[r²SCAN+rVV10] tetragonal LaYAs2 (P4/mmm, #123): electric field gradient (EFG) V_zz at lanthanum nuclei = 0.34 ×10²¹ V/m², electric field gradient asymmetry η at the lanthanum nucleus = 0.00, abs(C_Q) for La = 1.70 MHz, position of the highest-frequency peak in the lanthanum NQR spectrum = 0.364 MHz, electric field gradient (EFG) V_zz at yttrium nuclei = -0.51 ×10²¹ V/m², electric field gradient asymmetry η at the yttrium nucleus = 0.00
[r²SCAN] rhombohedral Sr3Pd7B2 (R-3m, #166): electric field gradient (EFG) V_zz at boron nuclei = -0.47 ×10²¹ V/m², electric field gradient asymmetry η at the boron nucleus = 0.00, abs(C_Q) for B = 0.463 MHz, position of the highest-frequency peak in the boron NQR spectrum = 0.232 MHz
[r²SCAN] orthorhombic V5MoRh2 (Amm2, #38): electric field gradient (EFG) V_zz at molybdenum nuclei = 3.68 ×10²¹ V/m², electric field gradient asymmetry η at the molybdenum nucleus = 0.53, abs(C_Q) for Mo = 1.96 MHz, position of the highest-frequency peak in the molybdenum NQR spectrum = 0.559 MHz
[r²SCAN] tetragonal Sr2Zn3Ga4Al (P-4m2, #115): electric field gradient (EFG) V_zz at strontium nuclei = 2.48 ×10²¹ V/m², electric field gradient asymmetry η at the strontium nucleus = 0.20, abs(C_Q) for Sr = 18.3 MHz, position of the highest-frequency peak in the strontium NQR spectrum = 3.04 MHz, electric field gradient (EFG) V_zz at aluminum nuclei = -1.46 ×10²¹ V/m², electric field gradient asymmetry η at the aluminum nucleus = 0.00
[r²SCAN] Ca4IrGa12 (Im-3m): electric field gradient (EFG) V_zz at calcium nuclei = 1.61 ×10²¹ V/m², electric field gradient asymmetry η at the calcium nucleus = 0.00, abs(C_Q) for Ca = 1.58 MHz, position of the highest-frequency peak in the calcium NQR spectrum = 0.339 MHz, electric field gradient (EFG) V_zz at iridium nuclei = 0.00 ×10²¹ V/m²
[r²SCAN] AcGaOS2 (Pbcm): electric field gradient (EFG) V_zz at gallium nuclei = -4.77 ×10²¹ V/m², electric field gradient asymmetry η at the gallium nucleus = 0.85, abs(C_Q) for Ga = 19.7 MHz, position of the highest-frequency peak in the gallium NQR spectrum = 11.0 MHz, electric field gradient (EFG) V_zz at actinium nuclei = -17.5 ×10²¹ V/m², electric field gradient asymmetry η at the actinium nucleus = 0.52
[r²SCAN] tetragonal Zr8Pt3Ag (P4/mmm, #123): electric field gradient (EFG) V_zz at silver nuclei = -6.46 ×10²¹ V/m², electric field gradient asymmetry η at the silver nucleus = 0.00
[r²SCAN+rVV10] monoclinic BeSn2Br6 (C2/c, #15): electric field gradient (EFG) V_zz at beryllium nuclei = 0.12 ×10²¹ V/m², electric field gradient asymmetry η at the beryllium nucleus = 0.93, abs(C_Q) for Be = 0.153 MHz, position of the highest-frequency peak in the beryllium NQR spectrum = 0.087 MHz, electric field gradient (EFG) V_zz at tin nuclei = -14.4 ×10²¹ V/m², electric field gradient asymmetry η at the tin nucleus = 0.42
[r²SCAN+rVV10] monoclinic AgAuC4S4O12F12 (C2/c, #15): electric field gradient (EFG) V_zz at silver nuclei = -4.53 ×10²¹ V/m², electric field gradient asymmetry η at the silver nucleus = 0.02
[r²SCAN] tetragonal TlAgCaF6 (P42nm, #102): electric field gradient (EFG) V_zz at thallium nuclei = 9.61 ×10²¹ V/m², electric field gradient asymmetry η at the thallium nucleus = 0.47, electric field gradient (EFG) V_zz at silver nuclei = 3.74 ×10²¹ V/m², electric field gradient asymmetry η at the silver nucleus = 0.57, electric field gradient (EFG) V_zz at calcium nuclei = 1.93 ×10²¹ V/m², electric field gradient asymmetry η at the calcium nucleus = 0.23
[r²SCAN+U] triclinic Cu2FeTi3(PO4)6 (P1, #1): electric field gradient (EFG) V_zz at iron nuclei = 1.24 ×10²¹ V/m², electric field gradient asymmetry η at the iron nucleus = 0.24
[r²SCAN+U] rhombohedral Ba4Mn3HfO12 (R-3m, #166): electric field gradient (EFG) V_zz at hafnium nuclei = 4.69 ×10²¹ V/m², electric field gradient asymmetry η at the hafnium nucleus = 0.00, abs(C_Q) for Hf = 382 MHz, position of the highest-frequency peak in the hafnium NQR spectrum = 81.9 MHz
[r²SCAN] tetragonal BaAg3Ge (I4mm, #107): electric field gradient (EFG) V_zz at barium nuclei = -4.49 ×10²¹ V/m², electric field gradient asymmetry η at the barium nucleus = 0.00, abs(C_Q) for Ba = 25.6 MHz, position of the highest-frequency peak in the barium NQR spectrum = 12.8 MHz, electric field gradient (EFG) V_zz at germanium nuclei = 4.41 ×10²¹ V/m², electric field gradient asymmetry η at the germanium nucleus = 0.00
[r²SCAN+rVV10] orthorhombic C3H7NO4 (Pna21, #33): electric field gradient (EFG) V_zz at nitrogen nuclei = -3.46 ×10²¹ V/m², electric field gradient asymmetry η at the nitrogen nucleus = 0.08, abs(C_Q) for N = 1.71 MHz, position of the highest-frequency peak in the nitrogen NQR spectrum = 1.32 MHz
[r²SCAN+U] monoclinic CaYV2O6 (Pc, #7): electric field gradient (EFG) V_zz at calcium nuclei = -2.24 ×10²¹ V/m², electric field gradient asymmetry η at the calcium nucleus = 0.24, abs(C_Q) for Ca = 2.21 MHz, position of the highest-frequency peak in the calcium NQR spectrum = 0.470 MHz, electric field gradient (EFG) V_zz at yttrium nuclei = -6.74 ×10²¹ V/m², electric field gradient asymmetry η at the yttrium nucleus = 0.40
[r²SCAN] tetragonal Cu2InGaS4 (I-42m, #121): electric field gradient (EFG) V_zz at sulfur nuclei = -7.13 ×10²¹ V/m², electric field gradient asymmetry η at the sulfur nucleus = 0.74, abs(C_Q) for S = 12.0 MHz, position of the highest-frequency peak in the sulfur NQR spectrum = 6.51 MHz